Calculated properties

orthorhombic CuTa2O6 (space group Pmmm) by r2SCAN+U -> bulk modulus B 195 GPa
CdZnSb2 (space group No. 14) by hybrid DFT (HSE06) -> calculated electronic band gap 0.38 eV
Bi2MgTe4 (space group No. 166) by r2SCAN+rVV10 -> κL along c at 300 K (r2SCAN-BTE) 0.63 W/mK, phonon mean free path at 50% cumulative lattice thermal conductivity at 300 K (BTE, r2SCAN) 17.8 nm, Tr(κL)/3 of the isotopically pure material at 300 K (BTE, r2SCAN functional) 1.46 W/mK, fractional four-phonon contribution to the inverse lifetime of heat-carrying phonons at 300 K from Boltzmann transport theory at the r2SCAN level 9.2 %
ScZrS2 (space group No. 194) by DFT (PBEsol) -> shear modulus 61 GPa, Young's modulus of elasticity 159 GPa